free-standing (001) slab of antipolar orthorhombic (Pbca) HfO₂ with 6 cation layers, 10.0 × 5.2 × 5.0 Å cell setting, bare surfaces, 2 Hf replaced by La in the 2nd cation layer and 1 O removed from the slab per 52 Å² cell | r2SCAN+rVV10 (remark: not checked against measurements; includes a lasting rearrangement of the host) | mean effective coordination number (ECoN) of La 6.3 | average bond length around lanthanum 2.466 angstrom | mean La Bader charge 2.17 e | nearest-neighbor La–La distance 4.17 angstrom | d_min(La–V_O) 1.91 angstrom | average bond vector change in regions remote from the dopants 0.05 angstrom
silicon (001) (clean, 2x1 reconstruction), band of the twist of SiH2 bonded to C and Si (mixed with the antisymmetric Si-C stretch of C bonded to four Si; one mode per cell) at the reacting site after the step Si2H6(g) → Si2H5* + H* (at the two atoms of one dimer (bare Si and bare C)), slab model with a cell area of 2.4 nm² | rev-vdW-DF2 (remark: not checked against measurements; the product may have lower forms) | IR intensity per cell from the dynamic dipole normal to the surface 1.0 km/mol
cleavage of the Zr–O bond by H₃PO₄ in water for the Zr(OH)₃-OZr(OH)₃ cluster model of ZrO₂, 3 extra explicit H2O, [etchant] = 1 M, incoming ligand coordinates to the metal first | LC-ωPBE-D3(BJ)/SMD//B3LYP-D4 (remark: this method missed its lab check; includes the metal's uptake of water; the metal may hold too few waters; forms with a further bridge, which can be much lower, were left out) | ΔG(separated reactants → product complex) at 25 °C -115.1 kJ/mol
ordered Mg₀.₇₅Cd₀.₂₅Te in #215, W incorporated on the Mg sublattice, alloy with ordered site occupancies, growth conditions best suited to forming the defect, μ_W − μ_W(elemental) = 0 eV, μ_Mg − μ_Mg(elemental) = -1.89 eV | r2SCAN+rVV10 with HSE06 band edges (remark: an unsure finite-size correction; not checked against measurements) | defect formation energy at the valence band maximum (q = +4) 1.96 eV | defect formation energy at the valence band maximum (q = +3) 1.39 eV
intermediate in the gas-phase exchange of ligands between CrO₂Cl₂ and AlH(CH₃)₂ to give CrH(O)₂Cl and Al(CH₃)₂Cl, total spin 0, having both the existing and the new bonds | ωB97X-D3(BJ) | S − S(separated reactants) at 298 K and 1 bar -162.3 J/(mol K) | Cr–Al bond length (additional bond between the reactants) 2.98 angstrom | Mayer bond index of the additional Cr–Al bond joining the two reactants 0.19 | Hirshfeld charge of the first reactant fragment -0.10 e
bare, unpassivated (101) surface of the anatase polymorph of TiO₂, surface Ti atom (bonded to 5 O, and to As of the adsorbate; 0.8 Å below the adsorbate-free surface's top heavy atom) beside intact adsorbed AsH3, adsorption density 0.86 nm⁻² | HSE06 ΔSCF on r2SCAN+rVV10 geometries (remark: its lab check passed, but had no case like this; less sure for a transition metal in a compound) | ΔE_B(Ti 2p3/2) relative to the substrate line -0.19 eV
cobalt in #225, Mn-F pair (Mn on Co's site and F off-centre on a vacant Co site), 108-site supercell, pair separation 2.94 Å, lattice-site separation 2.48 Å, no common host neighbors, F coordinated by 4 Co | r2SCAN meta-GGA | d_min(F-Co) 2.09 angstrom | off-centre shift of fluorine relative to its lattice site 0.71 angstrom
gaseous La(NH2)(OEt)2⁺, doublet, cation of: amidodiethoxolanthanum | ωB97X-D3(BJ) | d(La–N) 2.676 angstrom | lanthanum–oxygen distance (centre to ligand) 2.105 angstrom | N–La–O interatomic angle 96 deg | θ_O-La-O 111 deg